Simulation summary

polar Pca2₁ phase of HfO<sub>2</sub> with 3.12 cat.% Gd and 3.12 cat.% Nb, stress-free, one quasi-random Hf30GdNbO64 cell, uniform polarization reversal with the polar and spacer layers swapping roles
functional: HSE06 on r2SCAN+rVV10 geometries
remark: another path to the same state is lower; 4f levels left out
calculated band gap (at the transition state): 5.07 eV

HfO<sub>2</sub>:Bi (6.25 cat%) in the monoclinic P21/c phase with compensating V_O on 1.56% of sites, stress-free, one quasi-random Hf30Bi2O63 cell
functional: HSE06
remark: not checked against measurements
calculated band gap (counting any defect levels): 3.69 eV

polar orthorhombic (space group No. 29) HfO<sub>2</sub> co-substituted with Al (6.25% of cation sites) and Y (6.25% of cation sites) plus compensating O-site vacancies (3.12% of O sites), stress-free, one quasi-random Hf28Al2Y2O62 cell
functional: HSE06 on r2SCAN+rVV10 geometries
remark: not checked against measurements; the polar phase is strongly distorted
calculated band gap (counting any defect levels): 5.77 eV

Y-Nb co-doped Pbcn HfO<sub>2</sub> (12.5 cat.% Y, 12.5 cat.% Nb), stress-free, one quasi-random Hf24Y4Nb4O64 cell
functional: HSE06 on r2SCAN+rVV10 geometries
remark: not checked against measurements
calculated band gap (counting any defect levels): 5.17 eV

charge-compensated Sr-doped tetragonal Hf<sub>0.5</sub>Zr<sub>0.5</sub>O<sub>2</sub> (P42/nmc) with Sr on 6.25% of cation sites and vacancies on 3.12% of O sites, clamped to the polar phase's (001) plane at -2% biaxial strain, in its own lowest orientation, one quasi-random Hf15Zr15Sr2O62 cell
functional: HSE06 on r2SCAN+rVV10 geometries
remark: not checked against measurements; the tetragonal cell is distorted, and is tetragonal only on average
calculated band gap (counting any defect levels): 5.51 eV

Nb-doped polar orthorhombic (Pca2_1) ZrO<sub>2</sub> with Nb on 12.5% of the cation sites and compensating vacancies on 3.12% of the cation sites, stress-free, one quasi-random Zr27Nb4O64 cell, lowest unconstrained path found for polarization reversal in 32 formula units
functional: HSE06 on r2SCAN+rVV10 geometries
calculated band gap (at the transition state): 4.67 eV

Sc-doped layered hexagonal AlN (41.7% of cation sites, layers held flat), clamped to the wurtzite phase's (0001) plane at +1% biaxial strain, one quasi-random Al28Sc20N48 cell
functional: HSE06 on r2SCAN+rVV10 geometries
remark: this method missed its lab check
calculated band gap (counting any defect levels): 2.31 eV

Ce-substituted HfO<sub>2</sub> with the tetragonal P42/nmc structure and an Ce cation fraction of 12.5%, clamped to the polar phase's (111) plane at -2% biaxial strain, in its own lowest orientation, one quasi-random Hf28Ce4O64 cell
functional: HSE06 on r2SCAN+rVV10 geometries
remark: not checked against measurements; the tetragonal cell is distorted, and is tetragonal only on average
calculated band gap (counting any defect levels): 3.98 eV

polar orthorhombic (Pca21) ZrO<sub>2</sub> with Ba on 6.25% of the cation sites and compensating vacancies on 3.12% of the O sites, (001) film at 0% biaxial strain, one quasi-random Zr30Ba2O62 cell
functional: HSE06 on r2SCAN+rVV10 geometries
remark: not checked against measurements
calculated band gap (counting any defect levels): 5.21 eV

Sc-doped rutile TiO<sub>2</sub> with 2 Sc replacing Ti and 1 O vacancy per 8 formula units, lowest arrangement found, (101) film clamped to the lattice of IrO2, space group P1
functional: DD-PBE0 on r2SCAN+rVV10 geometries
remark: not checked against measurements
calculated band gap: 3.88 eV

wurtzite-structure GaN with 41.7% of its cation sites occupied by Sc, stress-free, one quasi-random Ga28Sc20N48 cell
functional: LDA
remark: the same calculation in HSE06 missed its lab check
calculated band gap (counting any defect levels): 2.76 eV

(Al, F) co-doped rutile TiO<sub>2</sub> with 1 Al replacing Ti and 1 F replacing O in 8 formula units, lowest arrangement found, (110) film clamped to the lattice of IrO2, space group Cm
functional: DD-PBE0 on r2SCAN+rVV10 geometries
remark: not checked against measurements
calculated band gap: 3.58 eV